Calculated properties

When the reaction Mo(C6H6)2 → C12H11Mo* + H* (by C-H scission, on the surface's metal atoms) at a full inhibitor layer of aniline (bound by aniline → C6H6N* + ½ H2; 4.5 per nm²), less one molecule per cell, on bare TiN(100) slab (1.78 nm² cell) is calculated with rev-vdW-DF2//r²SCAN+rVV10 (remark: not checked against measurements; other bonds change too), the Ea from the adsorbed state is 1.08 eV. We ran r²SCAN+rVV10 on rescaled rev-vdW-DF2 geometries on antimony substituting for a single rhodium atom 0.5 Å beneath the silicon-terminated (011) surface of RhSi in the MnP structure (axes b < a < c, Sb relaxes off the site) (remark: the same calculation in rev-vdW-DF2 missed its lab check on pure metals; metastable, as the impurity lies lower away from the site; reference state: a whole plane shifted sideways, so it may depend on the slab's size; reference state: metastable, as a structure with a displaced host atom lies lower) and found that its segregation energy relative to the equivalent site 3.3 Å below the surface (negative if this site is favored) is -2.17 eV. When aqueous [Ru(NH3)2(H2O)4]³⁺ (octahedral, doublet) is calculated with B3LYP-D4/C-PCM with no outer waters, the highest normal-mode frequency (harmonic) is 3788 1/cm. When In2 Li1 Pd1 (Fm-3m) is calculated with GGA-PBEsol (remark: not checked against measurements), the resistivity–mean free path product, constant-λ approximation is 12.1 ×10⁻¹⁶ Ω m². We ran HSE06 at r²SCAN's lattice on an interstitial hydrogen atom next to fluorine substituting for oxygen in theta-Al₂O₃ (charge 0, at a 3-fold site of O, C1 symmetry, local vibrational mode: the 2nd highest of 3) and found that its harmonic vibrational frequency is 1682 1/cm. We ran r²SCAN+rVV10 on rescaled rev-vdW-DF2 geometries on substitutional H at the Al site 2.5 Å below the Al/Sc-terminated Al₃Sc(111) surface (H sits at the side of the vacancy, whose formation is included) (remark: the same calculation in rev-vdW-DF2 missed its lab check on pure metals; metastable, as the impurity lies lower away from the site) and found that its substitution energy (H taken from gaseous ½ H2, Al returned to solid Al) is 1.62 eV and its segregation energy relative to the equivalent site 4.9 Å below the surface (negative if this site is favored) is -0.06 eV. When a zb-Al₀.₇₅Sc₀.₂₅N supercell whose cation sublattice is 4.17% zinc and whose anion sublattice is 4.17% oxygen (stress-free, one quasi-random Al34Sc12Zn2N46O2 cell) is calculated with r²SCAN+rVV10, the average Bader charge of Al is 2.49 e, the average Bader charge of Sc is 1.88 e, the average Bader charge of Zn is 1.06 e, the average Bader charge of N is -2.31 e and the average Bader charge of O is -1.51 e. When solid Zr(NO3)4 (molecular crystal, space group P21/c, 4 formula units per primitive cell, hypothetical packing copied from the Ti analogue) is calculated with PBE0-D4//rev-vdW-DF2 (remark: the same calculation in rev-vdW-DF2 missed its lab check on differences between like compounds), the ΔE_sub (static, no vibrations) is 74.2 kJ mol⁻¹, the enthalpy of sublimation at 298 K is 68.8 kJ mol⁻¹ and the D4 London dispersion contribution to the sublimation energy (no vibrations) is 77.1 kJ mol⁻¹. When a surface Si atom (bonded to 3 Co and 2 Si, and to Cl and Mo of the adsorbate; 0.1 Å above the adsorbate-free surface's top heavy atom) beside intact adsorbed MoO2Cl2 on bare CoSi2(111), ending in a Si-Co-Si trilayer (coverage 0.91 per nm²) is calculated with RPBE ΔSCF on r²SCAN+rVV10 geometries (remark: its lab check passed, but had no case like this; partly dissociated, with a bond stretched by over 18%), the Si 2p3/2 core-level binding energy (CLBE, Fermi-level reference, aligned to one measured peak) is 99.76 eV and the EB(Si 2p3/2) − EB(substrate Si 2p3/2) is 0.26 eV. When the insertion reaction AlH(CH₃)₂ + SiF₂ → Al(SiHF₂)(CH₃)₂ in the gas phase is calculated with ωB97X-D3(BJ), the Al···H separation in the product after cleavage of this bond is 3.46 Å, the residual Al···H Mayer bond order in the product after cleavage of that bond is 0.00, the new Al–Si bond length in the product is 2.47 Å, the Mayer bond order between the newly bonded Al and Si atoms in the product is 0.86, the new Si–H bond length in the product is 1.49 Å and the Mayer bond order between the newly bonded Si and H atoms in the product is 0.93. We ran r²SCAN on r²SCAN+rVV10 geometries on a (0001) slab in vacuum with 2 cation layers cleaved from bulk wurtzite AlN (space group P6_3mc) (2×2 cell, with 3 × (F⁻ added on the positive face and H⁺ added on the negative face) per 33 Å² cell) (remark: not checked against measurements; sensitive to the arrangement of H) and found that its E_vac(P+ face) − E_vac(P− face) is 4.43 eV. When an interstitial carbon atom next to carbon on a lattice site in c-Si (charge 0, spin 1, about D2d symmetry, nucleus: C with 1 C at 1.42 Å and 2 Si at 1.90 Å, part of the defect and with the most spin, mean of 2 alike) is calculated with DD-PBE0 on HSE06 geometries, the carbon-13 contact hyperfine coupling is 17.6 MHz, the dipolar ¹³C hyperfine coupling constant T (A∥ = a_iso + 2T) is 24.3 MHz and the net spin within the atom's Voronoi cell is 0.567 electrons. We ran HSE06 on r²SCAN geometries on a hydroxyl's H at an O vacancy holding two H (charge +2) in amorphous In-Ga-Zn oxide (In:Ga:Zn = 1:1:2) (remark: such values missed their lab check, which had only other elements; a learned potential made the glass; some sites include a lasting rearrangement of the glass) and found that its site-averaged ²H NMR quadrupolar coupling magnitude C_Q (5 sites) is 0.246 MHz, its unsigned quadrupolar coupling C_Q of the ²H nucleus, lowest value among 5 sites is 0.202 MHz, its largest absolute ²H quadrupole coupling constant C_Q among 5 sites is 0.301 MHz and its ²H NQCC (C_Q) magnitude scatter (1σ, N = 5 sites) is 0.042 MHz. When pyrrole adsorbed on amorphous SiO2 with 4.1 Si-CH3 per nm² (coverage 0.69 per nm², intact) is calculated with r²SCAN+rVV10 (remark: one small patch, and a learned potential made the glass), the adsorbate net charge from Bader analysis is 0.03 e and the VL shift upon adsorption is 0.18 eV. We ran rev-vdW-DF2 on bond scission in adsorbed SiI₂OC(CH₃)(CHC(CH₃)(O)) yielding the adsorbates SiIOC(CH₃)(CHC(CH₃)(O)) and I on the Si-terminated (011) facet of IrSi (cell edges b < a < c) and found that its stretched Si-I bond length in the TS geometry (bond breaking) is 3.18 Å, its absolute value of the transition-state imaginary frequency, frozen slab is 92 1/cm, its q_Bader(ads) at the TS is -1.11 e and its ΔE_ZPE‡ for the forward reaction is -0.01 eV. We ran r²SCAN on r²SCAN+rVV10 geometries on the reaction Si-C + HBr → Si-Br + H-C of one molecule with one Si-C bond in a-SiCN:H with 39 at.% H (modeled as Si₃₆N₂₂C₂₈H₅₄) (lowest found in a search over such bonds) (remark: the same calculation in r2SCAN+rVV10 missed its lab check on reaction energies; the glass is a bond-switching model) and found that its product-state energy with the free molecule plus empty glass as the zero of energy (negative = more stable) is -1.29 eV. When the reaction Si-O + H2O → Si-OH + H-O of one molecule with one Si-O bond in vitreous Na₂Si₂O₅ (at one 1.58 Å bond picked as typical, with the attacked Si bonded to 4 O, and the leaving O to 1 Si and 3 Na at angles of 92°, 108° and 132° to the bond) is calculated with r²SCAN+rVV10 (remark: this method missed its lab check on reaction energies; a learned potential made the glass; other bonds change too; the search is unsure in glasses with a metal; the attacked bond doesn't fully break), the product-state energy with the free molecule plus empty glass as the zero of energy (negative = more stable) is -0.03 eV. When bond scission in a free ZnCl(OAc) molecule to form ZnCl and OAc is calculated with PBE0-D3(BJ)//ωB97X-D3(BJ) (remark: not checked against measurements), the BDE at 0 K is 4.13 eV. When the reaction AlCH3(g) + H* → AlH(CH3)* (insertion in a surface bond) at a surface C atom on H-terminated 4H-SiC(000-1) (0.98 nm² cell) is calculated with r²SCAN+rVV10 (remark: not checked against measurements), the activation barrier from the adsorbed state is 1.60 eV, the ΔE‡ measured from the infinitely separated reactants is 1.35 eV, the activation energy of the reverse reaction is 3.23 eV and the overall kinetic barrier (largest cumulative energy climb between any state and a later one) is 1.60 eV. When an inhibitor layer of butanethiol (bound by BuSH → C4H9S* + H*) on bare NiSi(010), in the setting Pnma, whose b is the shortest axis (1.13 nm² cell) is calculated with rev-vdW-DF2//r²SCAN+rVV10 (remark: r2SCAN+rVV10 missed its lab check on layers' densities and losses; the slab has a lower form), the reaction energy per additional molecule on increasing the coverage from 0 to 0.9 nm⁻² is -2.29 eV, the reaction energy per additional molecule on increasing the coverage from 0.9 to 1.8 nm⁻² is -1.99 eV, the reaction energy per additional molecule on increasing the coverage from 1.8 to 2.7 nm⁻² is -1.59 eV, the reaction energy per additional molecule on increasing the coverage from 2.7 to 3.5 nm⁻² is -1.68 eV, the reaction energy per additional molecule on increasing the coverage from 3.5 to 4.4 nm⁻² is -1.20 eV and the reaction energy per additional molecule on increasing the coverage from 4.4 to 5.3 nm⁻² is -0.33 eV. We ran r²SCAN on an In atom (bonded to 5 O; 4.00 Å from the defect) at an O vacancy (charge +2; the missing O was bonded to 3 Ga; nearest metals Ga at 1.9 Å, Ga at 1.9 Å, Ga at 2.4 Å, Zn at 2.7 Å and Zn at 3.1 Å) in amorphous oxide with a metal composition of In:Ga:Zn = 1:3:2 (remark: not checked against measurements; a learned potential made the glass; without the cell's charged background, about 0.2 eV higher per unit of positive charge; with the core hole its sign may differ) and found that its initial-state In 1s binding energy relative to the average for indium in the defect-free film is 0.89 eV and its initial-state In 1s core-level shift (CLS) from the same atom's binding energy in the pristine structure is 0.77 eV. When a molybdenum-site vacancy in Al8 Mo3 (C2/m) (site of multiplicity 2 and symmetry 2/m, cell with β = 101°) is calculated with PBEsol + dilute-defect thermodynamics with r²SCAN vibrations (remark: the same calculation in r2SCAN missed its lab check on diffusion in compounds), the log10 of the equilibrium defect concentration per lattice site at 400 °C in the stoichiometric crystal is -12.1, the log10 ceq (per lattice site) at 400 °C, Al-rich by 0.2 at.% is -5.0 and the log10 ceq (per lattice site) at 400 °C, Mo-rich by 0.2 at.% is -18.9. We ran RPBE-D3//r²SCAN+rVV10 on SiH2 adsorbed on fluorinated monoclinic HfO2(-111), with 18.3 F per nm² (coverage 0.76 per nm², intact) (remark: not checked against measurements; the surface is metastable, as it has a lower form; a bond of the surface opens) and found that its adsorption energy E_ads (negative = exothermic) is -1.12 eV. We ran LAK on r²SCAN geometries on a Zn atom (bonded to 3 O and 1 H; to 4 O without the defect; 1.71 Å from the defect) at an O vacancy holding one H (charge +1; as H on metal; the missing O was bonded to 2 Ga and 2 Zn; nearest metals Zn at 1.8 Å, Zn at 2.0 Å, Ga at 2.5 Å, Zn at 3.0 Å and Ga at 3.0 Å) in amorphous Ga-Zn oxide (Ga:Zn = 1:1) (remark: such values missed their lab check; a learned potential made the glass) and found that its zinc-67 quadrupolar coupling C_Q is -13.6 MHz.